Calculated properties

## diamond (Fd-3m) with 1.56% of the C atoms replaced by Sn (2.8×10²¹ cm⁻³), neutral dopants in a periodic supercell, undoped r2SCAN lattice parameters
DFT (r2SCAN) results
remark: not checked against measurements
calculated band gap change due to dopant-induced lattice strain alone: -0.111 eV